[r2SCAN+rVV10 shifted to the HSE06 gap] orthorhombic Pb₄PoS₃ (space group Amm2): theoretical onset above band gap = 0.37 eV, onset of direct absorption at 10 per μm = 1.77 eV, direct absorption at 589 nm = 26 per μm, efficiency of an ideal solar cell 0.5 μm thick by direct absorption = 18.1 %
[r2SCAN+rVV10 shifted to the HSE06 gap] AgInTe2 (space group P-4m2): theoretical onset above band gap = 0.05 eV, onset of direct absorption at 10 per μm = 1.86 eV, direct absorption at 589 nm = 17 per μm, efficiency of an ideal solar cell 0.5 μm thick by direct absorption = 21.9 %
[r2SCAN+U+rVV10 shifted to the HSE06 gap] orthorhombic Br₄In₂V (space group Pbam): theoretical onset above band gap = 0.51 eV, onset of direct absorption at 10 per μm = 2.82 eV, direct absorption at 589 nm = 1.2 per μm, efficiency of an ideal solar cell 0.5 μm thick by direct absorption = 14.6 %
[r2SCAN+U shifted to the HSE06 gap] tetragonal BiMoO₆Sn (space group P4₂nm): theoretical onset above band gap = 0.25 eV, onset of direct absorption at 10 per μm = 2.18 eV, direct absorption at 589 nm = 8.2 per μm, efficiency of an ideal solar cell 0.5 μm thick by direct absorption = 19.9 %
[r2SCAN+rVV10 shifted to the HSE06 gap] monoclinic I₆PaSc (space group C2/m): theoretical onset above band gap = 0.12 eV, onset of direct absorption at 10 per μm = 1.09 eV, direct absorption at 589 nm = 1.9 per μm, efficiency of an ideal solar cell 0.5 μm thick by direct absorption = 26.3 %
[r2SCAN+rVV10 shifted to the HSE06 gap] monoclinic MnS₄Sb₂: theoretical onset above band gap = 0.37 eV, onset of direct absorption at 10 per μm = 2.57 eV, direct absorption at 589 nm = 0.28 per μm, efficiency of an ideal solar cell 0.5 μm thick by direct absorption = 15.7 %
[r2SCAN shifted to the HSE06 gap] tetragonal Ga₂GeSe (space group I-42d): theoretical onset above band gap = 0.05 eV, onset of direct absorption at 10 per μm = 2.18 eV, direct absorption at 589 nm = 8.5 per μm, efficiency of an ideal solar cell 0.5 μm thick by direct absorption = 30.5 %
[r2SCAN+rVV10 shifted to the HSE06 gap] CsAgSnBr6 (space group P312): theoretical onset above band gap = 0.21 eV, onset of direct absorption at 10 per μm = 3.96 eV, direct absorption at 589 nm = 0.00 per μm, efficiency of an ideal solar cell 0.5 μm thick by direct absorption = 4.6 %
[r2SCAN+rVV10 shifted to the HSE06 gap] Ba4As2S (space group I-42d): theoretical onset above band gap = 0.05 eV, onset of direct absorption at 10 per μm = 2.34 eV, direct absorption at 589 nm = 4.1 per μm, efficiency of an ideal solar cell 0.5 μm thick by direct absorption = 25.2 %
[r2SCAN+rVV10 shifted to the HSE06 gap] monoclinic As₂BaGe (space group C2/c): theoretical onset above band gap = 0.34 eV, onset of direct absorption at 10 per μm = 2.05 eV, direct absorption at 589 nm = 14 per μm, efficiency of an ideal solar cell 0.5 μm thick by direct absorption = 25.0 %
[r2SCAN shifted to the HSE06 gap with spin–orbit coupling] orthorhombic Mg₂PbRb₄Sn (space group Amm2): theoretical onset above band gap = 0.40 eV, onset of direct absorption at 10 per μm = 1.26 eV, direct absorption at 589 nm = 63 per μm, efficiency of an ideal solar cell 0.5 μm thick by direct absorption = 2.0 %
[r2SCAN shifted to the HSE06 gap] tetragonal AlBiNi₂Zr₂ (space group I-42d): theoretical onset above band gap = 0.13 eV, onset of direct absorption at 10 per μm = 1.29 eV, direct absorption at 589 nm = 47 per μm, efficiency of an ideal solar cell 0.5 μm thick by direct absorption = 20.1 %
[r2SCAN shifted to the HSE06 gap] tetragonal AsCuGa₂Se₂ (space group I-4m2): theoretical onset above band gap = 0.02 eV, onset of direct absorption at 10 per μm = 2.09 eV, direct absorption at 589 nm = 11 per μm, efficiency of an ideal solar cell 0.5 μm thick by direct absorption = 28.0 %
[r2SCAN+U shifted to the HSE06 gap] tetragonal Ba₂CrO₆W (space group I4/mmm): theoretical onset above band gap = 0.58 eV, onset of direct absorption at 10 per μm = 3.37 eV, direct absorption at 589 nm = 0.00 per μm, efficiency of an ideal solar cell 0.5 μm thick by direct absorption = 7.5 %
[r2SCAN+rVV10 shifted to the HSE06 gap] monoclinic Ag₂CeCl₈Pb (space group P2/m): theoretical onset above band gap = 0.16 eV, onset of direct absorption at 10 per μm = 1.59 eV, direct absorption at 589 nm = 18 per μm, efficiency of an ideal solar cell 0.5 μm thick by direct absorption = 28.0 %
[r2SCAN+U shifted to the HSE06 gap] In2CrWO8 (space group Cmmm): theoretical onset above band gap = 0.69 eV, onset of direct absorption at 10 per μm = 3.26 eV, direct absorption at 589 nm = 0.00 per μm, efficiency of an ideal solar cell 0.5 μm thick by direct absorption = 5.5 %
[r2SCAN+U shifted to the HSE06 gap] monoclinic CoO₈RbS₂ (space group C2/m): theoretical onset above band gap = 0.09 eV, onset of direct absorption at 10 per μm = 2.75 eV, direct absorption at 589 nm = 0.00 per μm, efficiency of an ideal solar cell 0.5 μm thick by direct absorption = 10.7 %
[r2SCAN shifted to the HSE06 gap] Na5GaGe2 (space group P21/m): theoretical onset above band gap = 0.63 eV, onset of direct absorption at 10 per μm = 1.30 eV, direct absorption at 589 nm = 57 per μm, efficiency of an ideal solar cell 0.5 μm thick by direct absorption = 6.2 %
[r2SCAN+rVV10 shifted to the HSE06 gap] BaZrSe3 (space group Pnma): theoretical onset above band gap = 0.47 eV, onset of direct absorption at 10 per μm = 2.38 eV, direct absorption at 589 nm = 5.2 per μm, efficiency of an ideal solar cell 0.5 μm thick by direct absorption = 21.4 %
[r2SCAN shifted to the HSE06 gap] triclinic CaCs₂O₁₂Pu₃ (space group P-1): theoretical onset above band gap = 0.04 eV, onset of direct absorption at 10 per μm = 2.53 eV, direct absorption at 589 nm = 0.00 per μm, efficiency of an ideal solar cell 0.5 μm thick by direct absorption = 12.0 %
[r2SCAN shifted to the HSE06 gap] Li3CaCrN3 (space group R-3): theoretical onset above band gap = 0.00 eV, onset of direct absorption at 10 per μm = 1.94 eV, efficiency of an ideal solar cell 0.5 μm thick by direct absorption = 19.6 %
[r2SCAN shifted to the HSE06 gap] monoclinic Na₂NiRh₂S₆ (space group C2/m): theoretical onset above band gap = 0.17 eV, onset of direct absorption at 10 per μm = 1.63 eV, direct absorption at 589 nm = 40 per μm, efficiency of an ideal solar cell 0.5 μm thick by direct absorption = 26.9 %
[r2SCAN shifted to the HSE06 gap] Sr2Ag2NiO2Se2 (space group I4/mmm): theoretical onset above band gap = 0.10 eV, onset of direct absorption at 10 per μm = 2.52 eV, direct absorption at 589 nm = 3.1 per μm, efficiency of an ideal solar cell 0.5 μm thick by direct absorption = 24.7 %
[r2SCAN+rVV10 shifted to the HSE06 gap] triclinic ScSe₂ (space group P-1): theoretical onset above band gap = 0.67 eV, onset of direct absorption at 10 per μm = 2.37 eV, direct absorption at 589 nm = 0.00 per μm, efficiency of an ideal solar cell 0.5 μm thick by direct absorption = 10.7 %
[r2SCAN shifted to the HSE06 gap with spin–orbit coupling] trigonal BiCaI₆Rb (space group P312): theoretical onset above band gap = 0.01 eV, onset of direct absorption at 10 per μm = 2.63 eV, direct absorption at 589 nm = 0.00 per μm, efficiency of an ideal solar cell 0.5 μm thick by direct absorption = 12.5 %
[r2SCAN shifted to the HSE06 gap] MnSc2ZrS6 (space group R3): theoretical onset above band gap = 0.13 eV, onset of direct absorption at 10 per μm = 2.48 eV, direct absorption at 589 nm = 0.00 per μm, efficiency of an ideal solar cell 0.5 μm thick by direct absorption = 13.6 %
[r2SCAN shifted to the HSE06 gap] monoclinic Ca₂N₄NpSc (space group P2/m): theoretical onset above band gap = 0.01 eV, onset of direct absorption at 10 per μm = 2.55 eV, direct absorption at 589 nm = 5.6 per μm, efficiency of an ideal solar cell 0.5 μm thick by direct absorption = 28.6 %
[r2SCAN+rVV10 shifted to the HSE06 gap] triclinic C₈H₈N₂O₄ (space group P-1): theoretical onset above band gap = 0.02 eV, onset of direct absorption at 10 per μm = 3.03 eV, direct absorption at 589 nm = 0.00 per μm, efficiency of an ideal solar cell 0.5 μm thick by direct absorption = 4.3 %
[r2SCAN+rVV10 shifted to the HSE06 gap] tetragonal BaBi₂OSr₃ (space group I4mm): theoretical onset above band gap = 0.03 eV, onset of direct absorption at 10 per μm = 2.16 eV, direct absorption at 589 nm = 8.9 per μm, efficiency of an ideal solar cell 0.5 μm thick by direct absorption = 31.8 %
[r2SCAN shifted to the HSE06 gap] tetragonal triiron tetraselenide (Fe₃Se₄) (space group I4₁): theoretical onset above band gap = 0.21 eV, onset of direct absorption at 10 per μm = 1.44 eV, direct absorption at 589 nm = 33 per μm, efficiency of an ideal solar cell 0.5 μm thick by direct absorption = 25.6 %
[r2SCAN shifted to the HSE06 gap] monoclinic KO₈Os₂Tl (space group C2/m): theoretical onset above band gap = 0.00 eV, onset of direct absorption at 10 per μm = 2.48 eV, direct absorption at 589 nm = 0.36 per μm, efficiency of an ideal solar cell 0.5 μm thick by direct absorption = 15.6 %
[r2SCAN+rVV10 shifted to the HSE06 gap] triclinic C₁₂H₁₁BrN₂O (space group P-1): theoretical onset above band gap = 0.12 eV, onset of direct absorption at 10 per μm = 3.05 eV, direct absorption at 589 nm = 0.00 per μm, efficiency of an ideal solar cell 0.5 μm thick by direct absorption = 3.9 %